With RPA@PBEsol, we obtain for VPdPt2 (P4/mmm) (remark: doubtful: it includes the strain energy of another functional's geometry) an alloy formation enthalpy from the Pm$\bar{3}$m parent compounds VPt$_3$ and VPd$_3$ of -10.46 meV/atom.